Mo2SrO4 (No. 141) / r²SCAN+U / E_form -2.30 eV atom⁻¹
Sb8Se3 (No. 166) / r²SCAN+rVV10 / crystallographic density D_x 6.25 g/cm³ / energy relative to the most stable decomposition products 19 meV/atom / cohesive energy 2.88 eV atom⁻¹ / density of states at the Fermi energy 0.06 per eV per atom
GeI3 (No. 62), (201) facet / r²SCAN+rVV10 / surface energy γ 0.12 J/m²
PtMo (No. 51) / revTPSS / E_form -0.34 eV atom⁻¹
zincblende MgS / HSE06 / calculated lowest direct bandgap 4.53 eV
Al2ZnGeN4 (No. 31), (210) facet / r²SCAN / surface energy γ 2.14 J/m²
La2CuS4 (P21/c) / HSE06 / calculated lowest direct bandgap 2.47 eV / calculated E_g^SOC 2.46 eV
Al22Mg7O40 (No. 8) / HSE06 / calculated VBM–CBM gap 4.71 eV
Li5Ni5Sn2O12 (C2) / r²SCAN+U / crystallographic density D_x 5.63 g/cm³ / energy relative to the most stable decomposition products 16 meV/atom
orthorhombic CaHfO3 (Pnma), (121) surface / r²SCAN / surface energy γ 1.48 J/m²
CdSbP (No. 5), (111) facet / r²SCAN+rVV10 / surface energy γ 0.61 J/m²
Ni2MgSi2 (No. 63) / r²SCAN / crystallographic density D_x 4.71 g/cm³ / energy relative to the most stable decomposition products 46 meV/atom / cohesive energy 4.47 eV atom⁻¹ / density of states at the Fermi energy 0.33 per eV per atom
AlAsO3 (No. 62) / HSE06 / E_form -1.91 eV atom⁻¹
BaTeS3 (No. 62), (001) facet / r²SCAN+rVV10 / surface energy γ 0.41 J/m²
C7H4OClF (No. 14) / HSE06+D3 / magnetic moment 0.00 μB/atom
AlCuSeS (No. 25) / AFQMC on cohesion (against r²SCAN+rVV10) / cohesive energy correction ΔE_coh from AFQMC -0.14 eV atom⁻¹